Calculated properties

OsTl₃Na₃O₈ in C2/m, #12 | r2SCAN meta-GGA | volume: 14.5 Å³ per atom
Sn₃CuRu₂Mg₃ in P6̄2m, #189 | r2SCAN meta-GGA | volume: 17.4 Å³ per atom